DFT results

We ran HSE06 on r²SCAN geometries on boron replacing carbon at the Shockley partial of 30° character in C [Fd-3m, no. 227] (Burgers vector 1/6⟨112⟩, line along ⟨110⟩, glide plane (111), core structure: glide set, with its core atoms paired along the line, one defect per 10.1 Å of line) (remark: the same calculation in r2SCAN missed its lab check in Si) and found that its binding energy to the dislocation (positive if they attract, Fermi level 0.07 eV above the valence band) is 1.16 eV and its binding energy to the dislocation (positive if they attract, Fermi level 5.13 eV above the valence band) is 0.56 eV.